According to HSE06 ΔSCF on r2SCAN geometries, the Li–Li complex (Li_Zn–Li_Zn) in cubic zinc selenide (charge 0, atom: Se with 1 Se at 2.45 Å, 1 Li at 2.52 Å and 2 Zn at 2.52 Å, 2.5 Å from the defect) (remark: such values missed their lab check, which had only other elements; less sure, as charge may have moved towards the hole) has a core-level Se 3d binding-energy shift (relative to the perfect crystal) of 0.84 eV.